Calculated properties

ωB97M-V//ωB97X-D3(BJ) predicts that the dipolar dissociation (DD) channel e⁻ + AsOF3 → F⁻ + [AsOF2]⁺ + e⁻ (gas phase) (remark: not checked against measurements) has an Eth (thermochemical, 0 K) of 11.95 eV.
CCSD(T)//ωB97X-D3(BJ) gives the gas-phase electron-impact dissociative ionization TiFCl + e⁻ → Cl⁺ + TiF + 2e⁻ (remark: not checked against measurements) an Eth (thermochemical, 0 K) of 17.98 eV.
B2GP-PLYP-D3(BJ)//ωB97X-D3(BJ) predicts that the gas-phase dissociative ionization e⁻ + AsH(vinyl) → AsH + C2H3⁺ + 2 e⁻ (remark: not checked against measurements) has an Eth (thermochemical, 0 K) of 11.56 eV.
r²SCAN-D4//ωB97X-D3(BJ) gives the gas-phase ion-pair formation e⁻ + SiMe2(NMe2)2 → SiMe2(NMe2)⁺ + NMe2⁻ + e⁻ (remark: not checked against measurements) an Eth (thermochemical, 0 K) of 8.84 eV.
B2GP-PLYP-D3(BJ)//ωB97X-D3(BJ) predicts that the reaction WF5(SH)(g) + e⁻ → WF4(SH)⁺(g) + F(g) + 2e⁻ (remark: not checked against measurements) has an Eth (thermochemical, 0 K) of 12.95 eV.
PBE0-D3(BJ)//ωB97X-D3(BJ) predicts that SnCl⁻ formation by electron attachment to gas-phase SnCl2 with loss of a neutral chlorine atom (remark: not checked against measurements) has an Eth (thermochemical, 0 K) of 2.54 eV.
ωB97M-V//ωB97X-D3(BJ) predicts that the fragmentation of gaseous AsH2(SH) into AsH2 and SH⁻ upon electron capture (remark: not checked against measurements) has an Eth (thermochemical, 0 K) of 0.28 eV.
ωB97M-V//ωB97X-D3(BJ) gives the gas-phase dissociative ionization e⁻ + SeMe(iPr) → Se(iPr) + CH3⁺ + 2 e⁻ (remark: not checked against measurements) an Eth (thermochemical, 0 K) of 12.36 eV.
r²SCAN-D4//ωB97X-D3(BJ) predicts that the gas-phase dissociative ionization e⁻ + MoCl3(OMe) → MoCl2(OMe)⁺ + Cl + 2 e⁻ (remark: not checked against measurements) has an Eth (thermochemical, 0 K) of 11.40 eV.
ωB97M-V//ωB97X-D3(BJ) predicts that the gas-phase dissociative ionization e⁻ + SeMe(NCO) → SeMe + NCO⁺ + 2 e⁻ (remark: not checked against measurements) has an Eth (thermochemical, 0 K) of 14.23 eV.
r²SCAN-D4//ωB97X-D3(BJ) predicts that the gas-phase dissociative electron attachment e⁻ + Zn(OSiMe3) → Zn + OSiMe3⁻ (remark: not checked against measurements) has an Eth (thermochemical, 0 K) of -0.71 eV.
ωB97M-V//ωB97X-D3(BJ) gives the gas-phase dissociative ionization e⁻ + ZrCp2Me2 → ZrCp2Me + CH3⁺ + 2 e⁻ (remark: not checked against measurements) an Eth (thermochemical, 0 K) of 12.37 eV.